First-principles data

Task: estimate the HISS result for RuY2Ca(110) [P4/mmm] (12.0 Å thin film) (remark: doubtful).
Answer: density of states within about 0.2 eV of the Fermi level 0.809 states/eV per atom

Task: estimate the LDA result for ordered In0.5Ga0.5P0.5Sb0.5 [P3m1].
Answer: density of states within about 0.2 eV of the Fermi level 0.166 states/eV per atom and mean Fermi velocity 3.485 10⁵ m/s